Compound & Case & Theory & Remark & Result \\
\hline
reaction Al(C2H5)(acac)* → Al(C2H5)* + acac* on Al-terminated θ-CuAl2(001) & acac: acetylacetonate & harmonic transition-state theory on rev-vdW-DF2 & this method missed its lab check on barriers; the surface itself rearranges; DFT didn't follow the whole path & log10 of the reverse rate constant in s⁻¹ at 300 °C, per site at unit coverages 8.7 \\
decomposition of adsorbed COH to adsorbed OH and adsorbed atomic carbon on Al/Sc-terminated Al3Sc(111) & - & harmonic transition-state theory on optB88-vdW//rev-vdW-DF2 & the same calculation in rev-vdW-DF2 missed its lab check on barriers; an adsorbed atom has sunk below the surface; no saddle, as the path falls straight to the products & log10 of the reverse rate constant in s⁻¹ at 300 °C, per site at unit coverages -11.7 \\
reaction Al(CH3)2* + RhCl3* → Al(CH3)2Cl* + RhCl2* on the Al/Rh-terminated RhAl(110) surface & - & harmonic transition-state theory on r²SCAN+rVV10//rev-vdW-DF2 & the same calculation in rev-vdW-DF2 missed its lab check on barriers; close to its periodic image, so may depend on the cell's size; no saddle, as the path falls straight to the products & log10 of the reverse rate constant in s⁻¹ at 300 °C, per site at unit coverages 6.3 \\
splitting of surface-bound Mo(NH2)I3 into surface-bound Mo(NH2)I2 and one iodine adatom on the (001) face of beta-Mo2N terminated by molybdenum and nitrogen & - & harmonic transition-state theory on optB88-vdW//rev-vdW-DF2 & the same calculation in rev-vdW-DF2 missed its lab check on barriers; the program warned about an electronic state; further bonds break past the saddle & log10 of the reverse rate constant in s⁻¹ at 300 °C, per site at unit coverages 6.8 \\
reaction Mo((CH3)3CN)2(C2H5)Cl* → Mo((CH3)3CN)2Cl* + C2H5* on Mo(110) & - & harmonic transition-state theory on optB88-vdW//rev-vdW-DF2 & the same calculation in rev-vdW-DF2 missed its lab check on barriers; an earlier saddle may be higher & log10 of the reverse rate constant in s⁻¹ at 300 °C, per site at unit coverages 7.7 \\
reaction RhO(Cp)* → RhO* + (Cp)* on Rh(211) & - & harmonic transition-state theory on rev-vdW-DF2 & this method missed its lab check on barriers; the saddle has no imaginary mode on a rigid slab & log10 of the reverse rate constant in s⁻¹ at 300 °C, per site at unit coverages 9.9 \\
splitting of chemisorbed SiBr2 into adsorbed SiBr and a bromine adatom on Si-terminated MoSi2(112) with the tetragonal structure & - & harmonic transition-state theory on rev-vdW-DF2 & this method missed its lab check on barriers; the surface itself rearranges & log10 of the reverse rate constant in s⁻¹ at 300 °C, per site at unit coverages 8.0 \\
Ti(NH3)Cl4* dissociation into TiCl4* and NH3* on the N/Ti-terminated TiN(100) surface & - & harmonic transition-state theory on RPBE//rev-vdW-DF2 & a lower minimum than the products' lies just after the saddle; only an estimate, as no saddle converged & log10 of the reverse rate constant in s⁻¹ at 300 °C, per site at unit coverages 11.2 \\
step NH2* + O* → NH* + OH* on the Al-terminated γ-TiAl(110) surface & - & harmonic transition-state theory on r²SCAN+rVV10//rev-vdW-DF2 & the same calculation in rev-vdW-DF2 missed its lab check on barriers; the saddle has no imaginary mode on a rigid slab; the slab's lower magnetic state isn't used & log10 of the reverse rate constant in s⁻¹ at 300 °C, per site at unit coverages 9.7 \\
the reaction SiH4* → SiH3* + H* on Ru(10-11) & - & harmonic transition-state theory on optB88-vdW//rev-vdW-DF2 & the same calculation in rev-vdW-DF2 missed its lab check on barriers; a stray imaginary mode, so a lower structure may lie near; it probably has a faster way to split; no saddle was found on the path; further bonds break past the saddle & log10 of the reverse rate constant in s⁻¹ at 300 °C, per site at unit coverages 6.3; reactive sticking coefficient at 300 °C (log10) 0.0 \\
Co(PF3)2* dissociation into Co(PF3)* and PF3* on the Co/Si-terminated CoSi(100) surface & - & harmonic transition-state theory on r²SCAN+rVV10//rev-vdW-DF2 & the same calculation in rev-vdW-DF2 missed its lab check on barriers; the energy of spin polarization is rev-vdW-DF2's; no saddle, as the path falls straight to the products; the slab's lower magnetic state isn't used & log10 of the reverse rate constant in s⁻¹ at 300 °C, per site at unit coverages 11.2 \\
surface reaction Pt(CH3)(CO)2(a) → Pt(CH3)(CO)(a) + CO(a) over Si-terminated PtSi(011) (axes b < a < c) & - & harmonic transition-state theory on optB88-vdW//rev-vdW-DF2 & the same calculation in rev-vdW-DF2 missed its lab check on barriers; a pose with a barely broken bond is lower & log10 of the reverse rate constant in s⁻¹ at 300 °C, per site at unit coverages 10.2 \\
Co(PF3)* → Co* + PF3* on the Al/Co-terminated (110) surface of CoAl & - & harmonic transition-state theory on optB88-vdW//rev-vdW-DF2 & the same calculation in rev-vdW-DF2 missed its lab check on barriers; the program warned about an electronic state; the saddle has no imaginary mode on a rigid slab; an earlier saddle may be higher; the saddle is mainly another motion than the bond's breaking & log10 of the reverse rate constant in s⁻¹ at 300 °C, per site at unit coverages 6.9 \\
reaction CuCl* + Al* → AlCl* + Cu* on Cu(111) & - & harmonic transition-state theory on RPBE//rev-vdW-DF2 & the saddle is only one stage's, and another may be higher; DFT didn't follow the whole path & log10 of the reverse rate constant in s⁻¹ at 300 °C, per site at unit coverages 2.6 \\
the reaction IrCl3* + Zn* → IrCl2* + ZnCl* on Ir(111) & - & harmonic transition-state theory on RPBE//rev-vdW-DF2 & a bond is so stretched that an adsorbate may be little more than its pieces; the saddle is only one stage's, and another may be higher; DFT didn't follow the whole path & log10 of the reverse rate constant in s⁻¹ at 300 °C, per site at unit coverages 1.5 \\
CCCHCC_ads → CHCC_ads + C2_ads on ScSi(010) (Sc/Si-term., c < a < b) & - & harmonic transition-state theory on optB88-vdW//rev-vdW-DF2 & the same calculation in rev-vdW-DF2 missed its lab check on barriers; the program warned about an electronic state & log10 of the reverse rate constant in s⁻¹ at 300 °C, per site at unit coverages 0.3 \\
elementary step CH3Br* + * → CH3* + Br* on TaSi2(10-12) with Si termination & - & harmonic transition-state theory on RPBE//rev-vdW-DF2 & - & log10 of the reverse rate constant in s⁻¹ at 300 °C, per site at unit coverages -8.9; reactive sticking coefficient at 300 °C (log10) -13.0 \\
elementary step SiCl3I* + * → SiCl2I* + Cl* on Mo3Si(110) with Si termination & - & harmonic transition-state theory on optB88-vdW//rev-vdW-DF2 & the same calculation in rev-vdW-DF2 missed its lab check on barriers; DFT didn't follow the whole path & log10 of the reverse rate constant in s⁻¹ at 300 °C, per site at unit coverages 0.0; reactive sticking coefficient at 300 °C (log10) 0.0 \\
reaction Ni(Me-amd)2* → Ni(Me-amd)* + Me-amd* on Al/Ni-terminated NiAl(110) precovered with 4.9 CN per nm² & 1.64 nm² cell, Me-amd: N,N'-dimethylacetamidinate & harmonic transition-state theory on optB88-vdW//rev-vdW-DF2 & the same calculation in rev-vdW-DF2 missed its lab check on clean surfaces' barriers; the saddle has no imaginary mode on a rigid slab; the barrier may be too low, as DFT didn't follow the whole path; may be too fast, as any rise to the separated fragments isn't counted & log10 of the reverse rate constant in s⁻¹ at 300 °C, per site at unit coverages -1.7 \\
formation of SiH3SiH2SiH2* and HBr* from Si3H8* and Br* on the Si-terminated (021) surface of C49-TiSi2 (lattice constants a < c < b) & - & harmonic transition-state theory on r²SCAN+rVV10//rev-vdW-DF2 & the same calculation in rev-vdW-DF2 missed its lab check on barriers & log10 of the reverse rate constant in s⁻¹ at 300 °C, per site at unit coverages 10.5 \\
cyclo[CH2CH2CH2CH2CHCH](a) → cyclo[CH2CH2CH2CHCHCH](a) + H(a) step on an Al3Ti(110) slab with Al termination & - & harmonic transition-state theory on rev-vdW-DF2 & this method missed its lab check on barriers; a lower minimum than the products' lies just after the saddle & log10 of the reverse rate constant in s⁻¹ at 300 °C, per site at unit coverages 5.4 \\
elementary step SiHI* + * → SiI* + H* on NbSi2(10-12) with Si termination & - & harmonic transition-state theory on rev-vdW-DF2 & this method missed its lab check on barriers; a pose with a barely broken bond is lower & log10 of the reverse rate constant in s⁻¹ at 300 °C, per site at unit coverages 9.3 \\
SiH3SiH2* dissociation into SiH3* and SiH2* on the Co/Si-terminated CoSi2(110) surface & - & harmonic transition-state theory on RPBE//rev-vdW-DF2 & the barrier may be far too high, as the path may not begin at the reactant's lowest pose; an earlier saddle may be higher & log10 of the reverse rate constant in s⁻¹ at 300 °C, per site at unit coverages 7.9 \\
surface reaction SiH(CH3)3_ads → Si(CH3)3_ads + H_ads on single-crystal W(110) & - & harmonic transition-state theory on RPBE//rev-vdW-DF2 & it probably has a faster way to split; no saddle was found on the path; a reactant or product has no intact minimum & log10 of the reverse rate constant in s⁻¹ at 300 °C, per site at unit coverages 8.6 \\